Computed values

Calculations on Hf3Ni4Os3B2 (space group R3m) with DFT (r2SCAN) yield an E_form of -0.4 eV atom⁻¹.

With hybrid DFT (HSE06), we obtain for V2O2N (space group C2/c) a HSE06 band gap of 0.94 eV.